Crystal; Case; Theory; Remark; Result
2H-MoS2; neutral V_S defect, 24-atom simulation cell, S-rich chemical potentials; LDA; doubtful: it includes the strain energy of another functional's geometry; ΔE_f 3.49 eV
Hf4S3Te3Se2; sheet; PBE; -; work function φ 4.94 eV